DFT (r2SCAN) run on substitution of Si by As at the coincidence interface formed by the Si-terminated (111) surface of NiSi2 and the Ta-terminated (0001) surface of WC-type TaN, most stable site, solute coverage 1 atom per 0.88 nm², 7:12 coincidence cell, 10.9° rotation, TaN strained -1% and -1% (remark: an idealized interface, with no sites tried inside the TaN) finished: smallest As-Ni spacing around the As solute = 2.36 angstrom, smallest As-Ta spacing around the As solute = 2.65 angstrom, smallest As-Si spacing around the As solute = 2.88 angstrom, As solute charge from Bader analysis = -0.64 e, V_Voronoi of the As solute = 15.4 Å³